- MgAl2SiC3 (Pnma): HSE06 calculated direct gap E_g^dir 3.09 eV
- CeScCdH7 (Immm): r2SCAN+rVV10 formation energy -0.4 eV atom⁻¹